DFT results

We ran RPBE on Ni-for-Sc substitution at the Σ3 (112)[1-10] STGB of L1_2 Al₃Sc (A = 1.64 nm² per solute) (remark: not checked against measurements; the cut leaves faces that lie above the crystal's plain ones) and found that its Rice-Wang change in cleavage work per impurity atom (negative when embrittling), impurity left in place on cleavage is -0.33 eV.

We ran r²SCAN on an O–Fe defect pair (O_{N}–Fe_{Ga}) in wurtzite GaN (lowest formation energy configuration for each q) (remark: not checked against measurements) and found that its minimum principal component of the elastic dipole tensor, charge state +1, Fermi level at the valence band maximum (positive for expansion) is -0.8 eV, its second-largest principal value of the elastic dipole tensor Pij at q = +1 with the Fermi level at the valence band edge (positive sign for expansion) is 2.8 eV and its highest elastic dipole principal value for the defect with charge +1, Fermi level at the top of the valence band (expansion positive) is 4.0 eV.